the study of doping limits (r2SCAN, against HSE06's band edges) predicts that monoclinic Ag1 Nb3 O8 (space group C2/c) has a p-type doping limit relative to the valence band maximum of 0.72 eV and an E$_{CBM}$ − E$_{pin}$ for n-type doping of 1.23 eV.